Calculated properties

AuTlSb (Pna2_1, orthorhombic) (r2SCAN structure, axes c < a < b) was studied in LAK + Boltzmann transport with a constant relaxation time (remark: the same calculation in r2SCAN missed its lab check on Hall coefficients for a constant mean free path; without dispersion, so weakly bound layers or chains may lie too far apart; so anisotropic that a polycrystal's value can lie far from the mean), where its ordinary low-field Hall coefficient R_H for B ∥ a at 295 K (negative for electrons) equals 30.3 ×10⁻¹⁰ m³/C, its ordinary low-field Hall coefficient R_H for B ∥ b at 295 K (negative for electrons) equals 19.4 ×10⁻¹⁰ m³/C, its ordinary weak-field Hall coefficient at 295 K with the field along the c axis (negative for electron-like carriers) equals 25.6 ×10⁻¹⁰ m³/C and its ordinary R_H at 295 K (low-field limit, directional average, negative if electron-like) equals 25.1 ×10⁻¹⁰ m³/C.